DFT results

## CoSi$_2$ (space group Fm$\bar{3}$m), one extra S atom, occupying a Co site after displacing its Co atom
RPBE results
remark: not checked against measurements; probably only metastable against splitting into two defects
formation energy above that of the most favorable S site, at the Co-rich extreme where the formation energy of a native defect falls to zero: 1.18 eV
formation energy above that of the most favorable S site, at the Si-rich extreme where the formation energy of a native defect falls to zero: 1.41 eV
defect formation energy relative to the lowest-energy S site, with chemical potentials halfway between their extremes: 0.96 eV